{"compound": "cerium technetium iridium silicide (CeTcIrSi2)", "space_group": "I-4m2", "method": "r2SCAN meta-GGA", "quadrupole coupling size (Ir) [MHz]": 328, "highest NQR line (Ir) [MHz]": 164}
{"compound": "LaIrSiP", "space_group": "P4/nmm", "method": "r2SCAN meta-GGA", "quadrupole coupling size (Ir) [MHz]": 13.0, "highest NQR line (Ir) [MHz]": 6.50, "field gradient Vzz (Si) [×10²¹ V/m²]": 0.41}
{"compound": "Ti-Ir-Al compound TiIrAl3", "space_group": "Pm-3m", "method": "r2SCAN meta-GGA", "quadrupole coupling size (Ir) [MHz]": 31.1, "highest NQR line (Ir) [MHz]": 16.3}
{"compound": "barium indium nitride (Ba6InN)", "space_group": "C2/m", "method": "r²SCAN+rVV10", "quadrupole coupling size (N) [MHz]": 0.420, "highest NQR line (N) [MHz]": 0.332}
{"compound": "SrIrSiN", "space_group": "P4/nmm", "method": "r2SCAN meta-GGA", "quadrupole coupling size (Ir) [MHz]": 637, "highest NQR line (Ir) [MHz]": 319}
{"compound": "La-Ir-Au-Al compound LaIrAuAl5", "space_group": "Imm2", "method": "r2SCAN meta-GGA", "quadrupole coupling size (Au) [MHz]": 51.9, "highest NQR line (Au) [MHz]": 26.2}
{"compound": "Ba-Sr-Ir compound BaSr3Ir", "space_group": "Cmc2_1", "method": "r²SCAN+rVV10", "quadrupole coupling size (Ir) [MHz]": 239, "highest NQR line (Ir) [MHz]": 120}
{"compound": "TiIrP", "space_group": "Pnma", "method": "r2SCAN meta-GGA", "quadrupole coupling size (Ir) [MHz]": 78.5, "highest NQR line (Ir) [MHz]": 44.4}